VIrGe in F-43m, (311) surface, ending in V over Ge, from the bulk band edges by HSE06 hybrid DFT -> VBM depth below vacuum 5.07 eV
(11-20)-oriented KNaTeO3·3H2O surface in P31c, top layer H, then O (out of O3H), H, O (out of OH) and H, from the bulk band edges by r2SCAN meta-GGA -> VBM depth below vacuum 5.66 eV
(112)-oriented AgCdCuS4Si surface in I-4, top layer S, then AgCuCdSi, from the bulk band edges by r2SCAN meta-GGA -> VBM depth below vacuum 6.54 eV
(110)-oriented InN4PZn2 surface in Pmn21, top layer In, then N, from the bulk band edges by r2SCAN meta-GGA -> VBM depth below vacuum 4.86 eV